Calculated properties

crystal, symmetry, system, experimental value, method, remark, E_form [eV/atom]
Sr3ZnO4, Pm-3m, -, -, LDA, -, -2.53
Ba2TiSnO6, "P4/mmm, #123", -, -, GGA-PBE, -, -2.63
Mg5Co9P7, "P-6, #174", -, -, RPBE, doubtful: it includes the strain energy of another functional's geometry, -0.50
spinel Sn3N4, Fd-3m, -, -, PET-OMat-S (machine-learned potential), -, 0.15
CrFeNi2P2, "P-62m, #189", -, -, GGA-PBEsol, doubtful: it includes the strain energy of another functional's geometry, -0.56
LiPt, "Pm-3m, #221", -, -, GGA-PBE, -, -0.49
InGaAsSb, "Cm, #8", -, -, r2SCAN+rVV10, -, -0.24
SiGe7, "Amm2, #38", -, -, GGA-PBE, -, 0.02
Ca2PbO4, "Pbam, #55", -, -, SCAN, doubtful: it includes the strain energy of another functional's geometry, -2.39
Sn2Si3C5, Cm, -, -, PET-OMat-S (machine-learned potential), -, 0.23
CaGa2Se4, I-4, -, -, PET-OMAD-S (machine-learned potential), -, -0.94
Sc2Ge2Te5, "P-3m1, #164", -, -, LDA, doubtful: it includes the strain energy of another functional's geometry, -0.70
ZrRuNiSi2, I-4m2, -, -, GGA-PBEsol, doubtful: it includes the strain energy of another functional's geometry, -0.82
La2O3, "Pbcn, #60", -, La2O3 (P-3m1): formation enthalpy = -1796 kJ/mol, LDA, doubtful: it includes the strain energy of another functional's geometry, -3.70
ZrTiMoC, P-6m2, -, -, GGA-PBEsol, -, -0.26
GaAl3O6, "R-3, #148", ordered R-3 structure with 12% unlike-atom pairs, -, r²SCAN, doubtful: it includes the strain energy of another functional's geometry, -3.05